Computed values

zinc-blende BP (F-43m, #216), nitrogen at an interstitial site (N_i) by r2SCAN with HSE06 band edges (remark: a lower state may be missing; such peaks were too low in GaN) -> emission peak if radiative (hole capture at charge -1) 0.85 eV
alpha-Si3N4, yttrium atom occupying a silicon lattice site (YSi), on the 6c site with 4 N neighbours at a mean 1.74 Å by r2SCAN with HSE06 band edges (remark: such peaks were too low in GaN; this method missed its lab check on levels) -> emission peak if radiative (electron capture at charge 0) 2.78 eV